DFT results

hexagonal YSi2(10-10) grown on InGaP2(001) [zincblende (100)]
functional: r2SCAN+rVV10
remark: this method failed a lab check: work of separation
ideal work of separation: 1.68 J/m2